Calculated properties

monoclinic aluminum orthoniobate (C2/m), +1.5% biaxial strain parallel to (100) by optB86b-vdW (remark: doubtful) => hole mass (harmonic mean over directions) 3.175 m_e